HSE12s predicts that the Li<sub>2</sub>BaSrBi<sub>2</sub> (11-20) surface (P-3m1) (9.9 Å film) has a computed E<sub>g</sub>^dir of 1.017 eV.

DFT-PBEsol predicts that RhPt4Al5 (P4/m) has a density of states within about 0.4 eV of the Fermi energy of 0.370 states/eV per atom.

MN12-SX predicts that a neutral Se vacancy (site 1 of 2) in Zn4Se3Te (Pmm2) (32-atom cell) has a computed max. energy gap near E<sub>F</sub> of 2.239 eV and a computed energy separation between the highest filled and lowest empty states of 2.239 eV.

DFT (LDA) gives the (110) surface of Zr4Al (I4/m) (14.9 Å film) a computed energy gap of 0.00 eV.

HSE06+D3 gives a sheet of YInI6 (C2) (3 layers) a computed E<sub>g</sub>^dir of 2.712 eV.

PBEsol+DMFT gives the S<sub>Si</sub> defect in hexagonal chromium disilicide (1 in 18) a largest screened d-shell local moment in the paramagnetic phase of 0.258 Bohr magnetons and a largest instantaneous d-electron local moment of 1.866 Bohr magnetons.

DFT-HSE06 predicts that the (110) surface of Ti3GaC (C2/m) (5.9 Å film) has a density of states within about 0.2 eV of the Fermi energy of 0.422 states/eV per atom.

MS1 gives the Pb<sub>Si</sub> defect (next to 2 Ge and 2 Si) in ordered Si<sub>0.5</sub>Ge<sub>0.25</sub>Sn<sub>0.25</sub> (I2<sub>1</sub>2<sub>1</sub>2<sub>1</sub>) (1 in 16) (remark: doubtful: it includes the strain energy of another functional's geometry) a substitution energy E<sub>sub</sub> of 0.71 eV.

DFT-PBEsol gives a (101)-cut slab of Ru<sub>2</sub>PtAl<sub>3</sub> (about 11 Å thick ({310} on the underlying cubic axes), with Si for the outermost Al) a density of states within about 0.2 eV of the Fermi energy of 0.530 states/eV per atom.

HISS gives the Co<sub>2</sub>PtNiCu<sub>4</sub> (11-20) surface (P3m1) (5.1 Å film) a net magnetization of 0.60 μB per atom.

SCAN gives a two-dimensional structure of zirconium trisulfide a VBM depth below vacuum of 6.33 eV.

DFT-r2SCAN gives the Rh<sub>3</sub>Sn (111) surface (Pm-3m) (6.8 Å film) a density of states within about 0.2 eV of the Fermi energy of 0.839 states/eV per atom.

HISS predicts that the (110) surface of MnRh2Ga (Fm-3m) (8.4 Å film) (remark: doubtful: it includes the strain energy of another functional's geometry) has a surface formation energy of 1.92 J/m^2.

DFT-HSE06 predicts that a neutral Pd vacancy (site 2 of 5) in Pd14AuBi (P4/mmm) (32-atom cell, from the pure elements) (remark: doubtful: it includes the strain energy of another functional's geometry) has a formation energy E<sub>f</sub> of 1.45 eV.

DFT-HSE06 gives a neutral C-on-N antisite in Sc4CN (P2/m) (24-atom cell) a density of states within about 0.4 eV of the Fermi energy of 0.524 states/eV per atom.

BEEF-vdW predicts that the Sc<sub>5</sub>Pd<sub>4</sub>Zn (101) surface (P4/mmm) (9.6 Å film) has a density of states within about 0.2 eV of the Fermi energy of 0.871 states/eV per atom.

N12 gives La<sub>9</sub>Co<sub>2</sub>NiBi<sub>3</sub> (P-3m1) (remark: doubtful: it includes the strain energy of another functional's geometry) a ΔE<sub>mix</sub> vs. Pm-3m La<sub>3</sub>CoBi and Pm-3m La<sub>3</sub>NiBi of -0.983 meV per atom.

DFT-r2SCAN gives Fe substituting for Pt (next to 2 In and 10 Pt) in Pt5In (P-62m) (1 in 30) a substitution energy E<sub>sub</sub> of -0.60 eV.

DFT-r2SCAN predicts that Lu substituting for Zr (7-fold site) in Zr5Te4 (I4/m) (1 in 15) has a density of states within about 0.4 eV of the Fermi energy of 0.654 states/eV per atom.

DD-r²SCANH predicts that In substituting for Co in Ca2CoSi2O7 (P-421m) (1 in 4) has a computed max. energy gap near E<sub>F</sub> of 2.942 eV, a computed energy separation between the highest filled and lowest empty states of 2.240 eV, a total magnetization of the cell of 10 Bohr magnetons and a maximum site-projected spin moment of 2.654 Bohr magnetons.

DFT-PBEsol predicts that the S<sub>O</sub> defect (site 2 of 2) in Mg<sub>5</sub>VO<sub>6</sub> (C2/m) (1 in 18) (remark: doubtful: two programs disagree under PBEsol) has a substitution energy E<sub>sub</sub> of 4.66 eV.

DFT-PBEsol gives Ga substituting for Al (site 1 of 2) in HfZrPd2Cu2Al2 (P-4m2) (1 in 8) a density of states within about 0.4 eV of the Fermi energy of 0.410 states/eV per atom.

DFT-PBEsol predicts that the (010) surface of MnFeS3 (P21/m) (11.3 Å film) (remark: doubtful) has a density of states within about 0.2 eV of the Fermi energy of 0.645 states/eV per atom, a spin polarisation of the electronic states near the Fermi level of -23.41 % and a maximum site-projected spin moment of 2.353 Bohr magnetons.

DFT-HSE06 gives Nb substituting for Mo (site 1 of 4) in Mo3RuN4 (P-6m2) (5.56% Nb) (remark: doubtful: the cells may differ in a second way, such as a distortion that only some of them made, so their differences needn't come from the stated change) a density of states within about 0.4 eV of the Fermi energy of 0.385 states/eV per atom.

DFT-r2SCAN gives the (11-20) surface of Na6AsBi (P-6m2) (13.1 Å film) an electron affinity (EA) of 3.28 eV.

DFT-HSE06 predicts that Al<sub>4</sub>B<sub>2</sub>N<sub>2</sub>AsP<sub>3</sub> (P1) has a mass per unit volume of 3.185 g/cm3, an avg. NN distance r<sub>NN</sub> of 1.852 Å, a lattice parameter along the a axis of 5.868 Å, a unit-cell parameter b of 5.954 Å, a c of 5.959 Å and an average P nearest-neighbor distance of 2.032 Å.

DFT-PBEsol predicts that copper germanide (P6<sub>3</sub>/mmc) has a density of states within about 0.4 eV of the Fermi energy of 0.272 states/eV per atom.

r²SCAN+SOC predicts that BaIn<sub>3</sub>Bi<sub>2</sub> (C2/m) has a density of states within about 0.4 eV of the Fermi energy of 0.395 states/eV per atom.

PET-MAD-S 1.6 (machine-learned potential) gives Y8RuIrSe6 (Immm) a volume of 24.6 Å³/atom.

DFT-PBEsol gives the neutral Ba<sub>Sr</sub> defect in BaSr<sub>4</sub>Ca<sub>4</sub> (I4/mmm) (27-atom cell, from the pure elements) a formation energy E<sub>f</sub> of 0.04 eV.

DFT-PBEsol predicts that the YPdAuIn (110) surface (F-43m) (4.8 Å film) has a surface formation energy of 1.07 J/m^2.

SCAN+rVV10 predicts that the Ta<sub>Ti</sub> defect in Mg<sub>2</sub>ZrTiO<sub>6</sub> (P4mm) (1 in 4) has a total magnetization of the cell of 1 Bohr magnetons and a maximum site-projected spin moment of 0.327 Bohr magnetons.